{"compound": "ScPd₇", "space_group": "Fm3̄m, #225", "method": "r2SCAN", "bulk modulus B [GPa]": 173}
{"compound": "HfPt₅Al", "space_group": "P4/mmm, #123", "method": "r2SCAN", "bulk modulus B [GPa]": 216}
{"compound": "KHfAsSe", "space_group": "R3m, #160", "method": "r2SCAN", "bulk modulus B [GPa]": 49}
{"compound": "Ba2Mo2O4(OH)F7", "space_group": "P1", "method": "r2SCAN", "bulk modulus B [GPa]": 44}
{"compound": "Mn3B", "space_group": "P42/n", "method": "r2SCAN", "bulk modulus B [GPa]": 140}
{"compound": "orthorhombic CoP", "method": "r2SCAN", "bulk modulus B [GPa]": 200}
{"compound": "Na₂CdTe₂", "space_group": "Ibam, #72", "method": "r2SCAN+rVV10", "bulk modulus B [GPa]": 22}
{"compound": "Zn₉C₈H₁₂Cl₁₈", "space_group": "C2, #5", "method": "r2SCAN", "bulk modulus B [GPa]": 13}